[r²SCAN+rVV10] Pca2_1 Hf0.5Zr0.5O2 (100) slab in vacuum (6 cation layers), polar axis c, Hf and Zr in alternate planes, 1×2 cell, bare, doped with 1 N for O and 1 F for O per 51 Å² cell, dopants in the middle layers (remark: not checked against measurements; the doped film is only metastable): shortest distance from F to N = 3.60 Å, mean change in the bond vectors far from the dopants = 0.03 Å